compound, case, functional, remark, "reaction energy per molecule (from the uncoated surface and the gas, negative if favourable) [eV]", "reaction energy per area (from the uncoated surface and the gas, negative if favourable) [eV/nm²]"
bare α-Al2O3(0001), "ordered monolayer of the sulfonic acid C10H5F17O3S (R-SO3H → RSO3* + H*, R = 1H,1H,2H,2H-perfluorodecyl, H* on a surface anion), 2.04 molecules per nm², 2 per cell", rev-vdW-DF2, "not checked against measurements; a surface atom has sunk, which raises the work function, and another form may be as low", -3.60, -7.4